Task: estimate the DFT-LDA result for B2 TlCl.
Answer: calculated band gap 1.56 eV
Experiment gives it a band gap of 3.22 eV (indirect).